- ZrTaC (space group C2/m), (100) surface: r2SCAN meta-GGA work function Φ 4.6 eV
- B2 MgAg, (110) facet: r2SCAN meta-GGA work function Φ 4.1 eV
- NbMo (space group Pm-3m), (211) facet: r2SCAN meta-GGA work function Φ 3.9 eV
- Zr2N (space group P42/mnm), (221) facet: GGA-PBEsol work function Φ 3.2 eV
- Mg3Cu3Ga8 (space group Immm), (123) facet: r2SCAN meta-GGA work function Φ 4.2 eV
- TiTaN (space group P2/m), (102) facet: r2SCAN meta-GGA work function Φ 4.1 eV
- NbIrSi (space group Pnma), (013) surface: r2SCAN meta-GGA work function Φ 4.5 eV
- CoIr2 (space group Immm), (015) facet: r2SCAN meta-GGA work function Φ 5.1 eV
- CsCl-type CaHg (space group Pm-3m), (110) facet: r2SCAN+rVV10 work function Φ 3.3 eV
- ThMn2Si2 (space group I4/mmm), (112) facet: r2SCAN meta-GGA work function Φ 4.1 eV
- Sc2MgGa2 (space group P4/mbm), (310) facet: r2SCAN meta-GGA work function Φ 3.9 eV
- BaPd3Au2 (space group P6/mmm), (11-21) facet: r2SCAN meta-GGA work function Φ 4.1 eV
- V6IrAl (space group Pm-3), (211) facet: r2SCAN meta-GGA work function Φ 4.3 eV
- Ti3MoAl2 (space group P-3m1), (21-32) facet: r2SCAN meta-GGA work function Φ 3.8 eV
- Ca3Pd2Ga9 (space group Immm), (001) surface: r2SCAN+rVV10 work function Φ 3.5 eV
- nickel digermanide (space group Cmce), (112) facet, no spin: RPBE work function Φ 4.5 eV